Simulation summary

Q: What does isotropic Eliashberg theory in PBEsol give for Ta2 Ti1 W1 (F-43m)?
A: The isotropic Eliashberg Tc is 10.2 K.

Q: What does r²SCAN give for tausonite (STO)?
A: The calculated Kane parameter Ep for the transition across the lowest direct bandgap is 1.00 eV.